Computed values

Calculations on HfO6SnTi (P21/c, No. 14) (temperature: 300) with DFT (r2SCAN) yield a lattice contribution to the c-axis thermal conductivity at 300 K from Boltzmann transport theory at the r2SCAN level of 5.94 W/(m·K).